Within HSE06 ΔSCF on r2SCAN+rVV10 geometries, a C atom (in C10H14IrO4; bonded to 3 H and C; one of 4 alike) of the adsorbed product of the step N-H* + Ir(acac)3 → N-Ir(acac)2* + Hacac on β-Si3N4(0001) with 6.0 NH2 and 6.0 NH per nm² (coverage 0.67 per nm²) (remark: not checked against measurements; the product may have lower forms) is found to have a core-level C 1s binding-energy shift (relative to C bonded to 3 H and C in gaseous Ir(acac)3) of -0.41 eV.
Within r2SCAN + T-matrix and Boltzmann transport, Fe on Si's site in 4H-SiC (P63mc) (4H polytype, hexagonal (h) Si site, charge +1, 1 unpaired electron, no free-carrier scattering, 1e20 defects/cm³) (remark: this method missed its lab check on dopants that give free carriers; the defect's scattering is probably a little low; leaves out scattering by the defect's spin or reorientation) is found to have a mean phonon-defect scattering rate τ⁻¹ at a frequency of 2 THz of 0.15 ns⁻¹, a mean phonon-defect scattering rate τ⁻¹ at a frequency of 3 THz of 0.89 ns⁻¹, a mean phonon-defect scattering rate τ⁻¹ at a frequency of 4 THz of 4.0 ns⁻¹, a mean phonon-defect scattering rate τ⁻¹ at a frequency of 6 THz of 140 ns⁻¹, a mean phonon-defect scattering rate τ⁻¹ at a frequency of 8 THz of 110 ns⁻¹ and a mean phonon-defect scattering rate τ⁻¹ at a frequency of 12 THz of 82 ns⁻¹.